Nb4KrF22 (P-1)
functional: r2SCAN+rVV10
net moment: 0.00 μB per atom

CsGdO2 (P63/mmc)
functional: r2SCANh
net moment: 0.00 μB per atom

ReSiB (I4mm)
functional: r2SCAN
net moment: 0.00 μB per atom

strontium indate (SrIn2O4) (Pnma)
functional: r2SCAN
net moment: 0.00 μB per atom